crystal; symmetry; case; theory; remark; result
α-quartz GeO2; P3121; B on O's site; r²SCAN; -; "Bader charge of the B atom (defect charge +3) 2.42 e; Bader charge of the B atom (defect charge +1) 2.41 e; Bader charge of the B atom (defect charge -1) 0.87 e"
Si-N bond breaking by acid hydrolysis (H₃O⁺, aqueous) in the Si(CH₃)(NH₂)₂-NHSiH₃ cluster model of SiCN; -; 3 additional explicit waters, etchant concentration 1 mol/L, associative mechanism, alternative to the lowest-energy path located; ωB97M-V/C-PCM//B3LYP-D4; "this method missed its lab check; ωB97M-V's Si-N barriers are far below those from measured etch rates"; Gibbs energy barrier at 25 °C (largest rise from the reactants or any minimum reached first) 82.4 kJ/mol